Q: What does r²SCAN give for La$_3$WO$_6$(BO$_3$) (space group P6$_3$) (remark: signs depend on the cell's orientation)?
A: The EO coefficient r33 is 3.04 pm/V, the EO coefficient r13 is -0.38 pm/V, the EO coefficient r51 is -0.25 pm/V and the EO coefficient r41 is 0.14 pm/V.

Task: estimate the r²SCAN+rVV10 result for tin oxalate (SnC$_2$O$_4$) (space group C2/c).
Answer: specific heat capacity at constant volume c$_V$ (T = 298 K) 0.523 J/g·K